compound, system, method, outward normal displacement of In at t = 18.98 fs [Å], outward normal displacement of In at t = 37.04 fs [Å], outward normal displacement of In at t = 57.46 fs [Å], outward normal displacement of In at t = 79.76 fs [Å], outward normal displacement of In at t = 103.83 fs [Å], outward normal displacement of In at t = 133.05 fs [Å]
bare InP(110), "recoil ejection of In from the surface, kick 25° from the outward normal at a random open azimuth to the In atom, which has 3 In-P bonds to the surface and lies 0.64 Å below the highest atom, 1.47 nm² cell at 0 K, one trajectory after a recoil of 6.631 eV", r²SCAN molecular dynamics, 0.56, 1.05, 1.54, 2.02, 2.51, 3.04